First-principles data

Task: estimate the rev-vdW-DF2//r²SCAN+rVV10 result for the reaction PH3(g) + H* → PH2* + H2(g) (exchange with a surface group; the two bonds swap partners) at a surface Si atom on H-terminated Si(001)-(2×1) with one subsurface C atom directly below the reaction site (surface supercell of 2.36 nm²) (remark: not checked against measurements).
Answer: adsorption energy before reaction (negative if bound) -0.20 eV, reaction energy (from the separated reactants to the separated products) -0.26 eV, reaction energy (from the separated reactants to the adsorbed products, before desorption) -0.31 eV and desorption energy of the gaseous product 0.05 eV

Q: What does RPBE//r²SCAN+rVV10 give for the reaction O-WCl4* + H2O → O-WCl3(OH)* + HCl (co-reactant's ligand exchange; following O-H* + WCl5 → O-WCl4* + HCl; the grafted W is bonded to one O and one OH of the surface) on alpha-cristobalite SiO2 (101) surface, single silanol coverage 4.9 /nm² (surface supercell of 1.63 nm²) (remark: not checked against measurements)?
A: The adsorption energy before reaction (negative if bound) is -0.98 eV, the reaction energy (from the separated reactants to the separated products) is -0.29 eV, the reaction energy (from the separated reactants to the separated products, at the best site found) is -0.18 eV, the reaction energy (from the separated reactants to the adsorbed products, before desorption) is -0.02 eV and the desorption energy of the gaseous product is -0.27 eV.